DFT results

copper technetium iodide (Cu2TcI6) [P21/c] by DFT-r2SCAN -> density 5.67 g/cm³, cohesive energy 2.60 eV/atom
Sc6Ni2Rh intermetallic [Immm], (310) slab, non-spin-polarized by DFT-r2SCAN -> work function 3.43 eV
Rb8Co3O8 [C2/m] by DFT-r2SCAN -> bulk modulus 23 GPa
lithium manganese sulfide (LiMn3S6) [P-3m1] by r2SCAN+rVV10 -> volume 17.1 Å³/atom